{"compound": "TlSbTeO6", "space_group": "P312", "system": "under biaxial strain of -1% in the (0001) plane", "method": "r2SCAN", "calculated band gap [eV]": 2.5}
{"compound": "MoSnPt2Se8", "space_group": "P2/m", "method": "rVV10", "volume [Å³/atom]": 23}